Computed values

formula & space group & functional & volume per atom [Å3/atom] \\
\hline
Sr6S5Se & C2/m & HSE06 & 28.0 \\
TlKHgTe & F-43m & MS-B86bl & 35.6 \\